First-principles data

1. rock-salt VC (Fm-3m): DFT-PBEsol average DOS within approximately ±0.4 eV of the Fermi level 0.546 states/eV per atom, maximum zone-centre vibrational frequency of the computational cell 655.1 cm⁻¹
2. MoSnPb (Ima2): DFT-HSE06 average DOS within approximately ±0.4 eV of the Fermi level 0.318 states/eV per atom, isotropic shear modulus μ (Hill approximation) 85.67 GPa, E_VRH 208.4 GPa, maximum zone-centre vibrational frequency of the computational cell 215.2 cm⁻¹, enthalpy of mixing ΔH_mix from the I4/mcm end members MoSn2 and MoPb2 13.78 meV/atom, Poisson's ratio νH in the Hill approximation 0.216
3. TiNbSi4 (P-1): AM05 average DOS within approximately ±0.4 eV of the Fermi level 0.433 states/eV per atom
4. Mn3CuN (P-4m2): DFT-HSE06 average DOS within approximately ±0.4 eV of the Fermi level 0.314 states/eV per atom, maximum atom-resolved spin moment 3.837 μ_B [expt.: Mn3CuN (tetragonal, P4/mmm): ordered moment 2.85 μB (for Mn, Mn I and II sites, approximate)]